First-principles data

HfScZn2 in Fm-3m, on the lattice of HfTiZn2 by LDA -> average DOS within approximately ±0.2 eV of the Fermi level 0.920 states/eV per atom, mean Fermi velocity ⟨vF⟩ 2.545 10⁵ m/s
CaHMgP in R-3m, no. 166, ε_biax = +2% in the (11-20) plane, all other strains zero by HSE03 -> calculated Eg 1.9 eV
CaGa2Zn2 in Fmmm, no. 69 by r²SCAN -> average volume per atom 19 Å^3/atom
GaIrV in P-62m, no. 189 by MACE-MPA-0 (machine-learned potential) -> wavenumber of the lowest-lying optical phonon at the Brillouin zone centre (negative if imaginary) 41.54 cm-1
CaPRh in P63/mmc, no. 194 by r²SCAN -> ΔEf -1.1 eV per atom
KS2Y in P-3m1, no. 164 by GGA-PBEsol (remark: doubtful: it relaxed to a cell whose proportions differ from the given one's by over 8%) -> relative permittivity εr (electronic contribution, averaged over directions) 4.923, mean long-wavelength refractive index 2.219, Δn (ne − no) -0.284
Al2Ga2InSb5 in Cm, no. 8 by AM05 (remark: doubtful: it includes the strain energy of another functional's geometry) -> ΔEf -0.1 eV per atom
F6NaRhSr in P312, no. 149 by GGA-PBEsol -> C33 67.75 GPa, C44 35.10 GPa, ν_VRH 0.338, vL (polycrystal) 4.619 km/s, transverse elastic wave velocity in the polycrystal 2.283 km/s, Debye temperature from elastic wave velocities 309.0 K
chlorine azide in Cmc21, no. 36 by rVV10 -> average volume per atom 17 Å^3/atom
Hf2PtS4Se2 in P3m1, no. 156 by rVV10 -> average volume per atom 23 Å^3/atom
V3PdCu in Fmm2 by GGA-PBEsol (remark: doubtful: it relaxed to a cell whose proportions differ from the given one's by over 8%) -> average DOS within approximately ±0.4 eV of the Fermi level 0.909 states/eV per atom
ordered ZnS0.8Te0.2 in P3m1, no. 156, -2% [1-100] uniaxial strain by GGA-PBEsol (remark: doubtful: the gap is so narrow that the bands may be crossed or inverted) -> calculated Eg (direct) 0.020 eV
CuMgNiZn in F-43m, no. 216, under 5 GPa pressure by HSE -> average DOS within approximately ±0.2 eV of the Fermi level 0.307 states/eV per atom, mean Fermi velocity ⟨vF⟩ 10.65 10⁵ m/s
β-PbO in Pbcm by rVV10 (remark: without LO-TO splitting) -> highest phonon wavenumber at q = 0 (without LO–TO splitting) 392 cm-1
CuTe2Ti6 in P-62m, no. 189 by GGA-PBEsol -> wavenumber of the lowest-lying optical phonon at the Brillouin zone centre (negative if imaginary) 99.75 cm-1
As3Mg2SbSr4 in Cm, no. 8 by GGA-PBEsol -> incompressibility 41 GPa